Computed values

Crystal	Case	Theory	Length of the new Ge-O bond in the product [Å]
Ge(110) with a monolayer of H (one on each outermost Ge atom)	etch step (*Ge)(*GeH)2GeH + MeOH(g) → (*Ge)(*GeH)2Ge(OCH3) + H2(g) (MeOH replacing H), 1.36 nm² cell	r2SCAN+rVV10	1.81